Calculated properties

Calculations on the band of the bend of CH bonded to two C (mixed with the C-C stretch of CH bonded to two C; the highest in wavenumber of 6 such; one mode per cell) at the reacting site after the step O-H* + SiPh(OMe)3 → O-SiPh(OMe)2* + MeOH on OH-terminated amorphous SiO₂ (4.1 OH nm⁻²) (supercell cross-section 1.5 nm²) with r2SCAN+rVV10 (remark: such values missed their lab check in r2SCAN+rVV10; one small patch, and a learned potential made the glass; the product may have lower forms) yield a harmonic wavenumber of 1512 cm⁻¹ and a harmonic frequency of the deuterated isotopologue (D replacing H) of 1376 cm⁻¹.